Nb2W5C2N5 in P-6m2, P substitutional on N (PN) (site 3 of 3), 20% P doping / mBEEF / near-Fermi-level density of states (DOS, window half-width ≈ 0.4 eV) 0.315 states/eV per atom